[TASK] KHI2 (space group C2/c, no. 15): harmonic average of the effective mass of holes over crystal directions = 0.840 m₀